Simulation summary

crystal & case & functional & remark & oxygen K-edge XAS onset (0.25 Mb cross-section threshold) [eV] & O K-edge XAS intensity-weighted average energy (IWAE, 528–548 eV) [eV] & photon energy hν of the single maximum in the O K-edge photoabsorption cross-section [eV] \\
\hline
amorphous InGaZnO4 of low density (5.24 g/cm³) & O atom (neighbours Zn at 1.90 Å (which has 4 O), Ga at 1.92 Å (4 O), Zn at 2.02 Å (4 O), Zn at 2.04 Å (4 O)), defect-free, quenched sample 7, 1 eV broadening, energy scale calibrated to ZnO's measured peak & r2SCAN with half a core hole & such values missed their lab check; a learned potential made the glass & 532.81 & 539.12 & 537.3 \\